Q: What does DFT (PBEsol) give for tetragonal Zr2TiNbSb2 (P-4m2, No. 115)?
A: The formation energy is -0.65 eV per atom.

Task: estimate the r2SCAN+D4 result for W2O5Cl2 (C2/m).
Answer: formation energy -2.04 eV per atom

Task: estimate the r2SCAN+rVV10 result for SnGeOF2 (C2/m).
Answer: formation energy -1.93 eV per atom

Q: What does r2SCAN meta-GGA give for orthorhombic Sc3ReC4 (Immm, No. 71) (without spin polarization)?
A: The formation energy is -0.53 eV per atom.

Task: estimate the r2SCAN+rVV10 result for CaBeGe (P-6m2).
Answer: formation energy -0.49 eV per atom

Q: What does DFT (PBEsol) give for rhombohedral ScTiC2 (R-3m, No. 166)?
A: The formation energy is -0.56 eV per atom.

Task: estimate the r2SCAN+rVV10 result for monoclinic Ga3IrTeS2 (Cm, No. 8).
Answer: formation energy -0.59 eV per atom

Task: estimate the r2SCAN+rVV10 result for tetragonal Cs2HgPdBr6 (I4/mmm, No. 139).
Answer: formation energy -1.16 eV per atom

Q: What does r2SCAN+rVV10 give for Li5Hg2Bi5 (P4mm)?
A: The formation energy is -0.32 eV per atom.

Q: What does r2SCAN meta-GGA give for hexagonal Hf2SnB3 (P-6m2, No. 187)?
A: The formation energy is -0.83 eV per atom.

Q: What does DFT (PBEsol) give for rhombohedral LaNiO3?
A: The formation energy is -2.25 eV per atom.

Q: What does r2SCAN+rVV10 give for half-Heusler MnCoSb?
A: The formation energy is -0.15 eV per atom.

Task: estimate the r2SCAN meta-GGA result for tetragonal LiSc3O4 (I4/mmm, No. 139).
Answer: formation energy -3.20 eV per atom

Q: What does r2SCAN meta-GGA give for α-sodium aluminum dioxide?
A: The formation energy is -2.79 eV per atom.
Measurements on NaAlO2 (Pna21) find a formation enthalpy of -1133 kJ/mol, or -2.936 eV/atom (298 K).

Task: estimate the HSE06 hybrid DFT result for tetragonal RbHf2N3 (I4/mmm, No. 139).
Answer: formation energy -1.37 eV per atom

Task: estimate the r2SCAN+rVV10 result for Li3AlBr6 (R3).
Answer: formation energy -1.51 eV per atom

Q: What does r2SCAN meta-GGA give for monoclinic TlC2O2 (C2/m, No. 12)?
A: The formation energy is -0.66 eV per atom.

Task: estimate the r2SCAN+rVV10 result for orthorhombic Na2LiAuTe2 (Pmc21, No. 26).
Answer: formation energy -0.85 eV per atom

Task: estimate the r2SCAN meta-GGA result for tetragonal Ni3Sb (I4/mmm, No. 139).
Answer: formation energy -0.11 eV per atom
Experiment gives Ni3Sb (δ, Pmmn) a formation enthalpy of -75.3 kJ/mol.

Q: What does r2SCAN+rVV10 give for hexagonal LaPd2Ga3 (P6/mmm, No. 191)?
A: The formation energy is -0.81 eV per atom.

Task: estimate the r2SCAN meta-GGA result for Cs3TlCl4 (Pm-3m).
Answer: formation energy -1.96 eV per atom

Q: What does r2SCAN meta-GGA give for monoclinic BiAuO2 (C2/m, No. 12)?
A: The formation energy is -0.78 eV per atom.

Q: What does r2SCAN+D4 give for orthorhombic TiOCl2 (titanium(IV) oxychloride) (Imm2, No. 44)?
A: The formation energy is -2.35 eV per atom.

Q: What does LAK give for trigonal MgBe2P2 (P-3m1, No. 164)?
A: The formation energy is -0.52 eV per atom.